First-principles data

According to LDA on r2SCAN+rVV10 geometries, a free-standing (-201) film of 6 cation layers cut from θ (C2/m) Al2O3 (indexed on a 11.8 × 2.9 × 5.6 Å cell, bare) (remark: not checked against measurements) has a surface energy (mean of both faces) of 1.45 J/m², an energy relative to the bulk α (corundum, R-3c) phase of 438.0 meV per cation, an energy of the crystal that it was cut from relative to the bulk α (corundum, R-3c) phase of 127.8 meV per cation and a magnitude of the difference between its faces' vacuum levels of 0.00 eV. According to r2SCAN+rVV10, a free-standing (011) film of 8 cation layers cut from antipolar orthorhombic (Pbca) Hf0.5Zr0.5O2 (indexed on a 10.0 × 5.2 × 5.1 Å cell, Hf and Zr in alternate planes, bare) (remark: not checked against measurements) has a surface energy (mean of both faces) of 2.06 J/m², an energy relative to the bulk monoclinic (P21/c) phase of 609.5 meV per cation, an energy of the crystal that it was cut from relative to the bulk monoclinic (P21/c) phase of 21.6 meV per cation and a magnitude of the difference between its faces' vacuum levels of 0.05 eV.